Computed values

gaseous TaCl3I, name: trichloroiodotantalum by binary-encounter-Bethe (BEB) theory on Hartree-Fock orbitals with an ωB97M-V threshold (remark: not checked against measurements; Hartree-Fock's electronic state may differ from DFT's) → electron-impact ionization rate coefficient (Maxwellian electrons, kT = 2 eV) 5.9e-16 m³/s, electron-impact ionization rate coefficient (Maxwellian electrons, kT = 3 eV) 4.2e-15 m³/s, electron-impact ionization rate coefficient (Maxwellian electrons, kT = 5 eV) 2.6e-14 m³/s, electron-impact ionization rate coefficient (Maxwellian electrons, kT = 10 eV) 1.3e-13 m³/s
gaseous Ta(NtBu)(NH2), name: amido(tert-butylimido)tantalum by binary-encounter-Bethe (BEB) theory on Hartree-Fock orbitals with an ωB97M-V threshold (remark: not checked against measurements; Hartree-Fock's electronic state may differ from DFT's) → electron-impact ionization rate coefficient (Maxwellian electrons, kT = 2 eV) 2e-15 m³/s, electron-impact ionization rate coefficient (Maxwellian electrons, kT = 3 eV) 9.1e-15 m³/s, electron-impact ionization rate coefficient (Maxwellian electrons, kT = 5 eV) 4e-14 m³/s, electron-impact ionization rate coefficient (Maxwellian electrons, kT = 10 eV) 1.7e-13 m³/s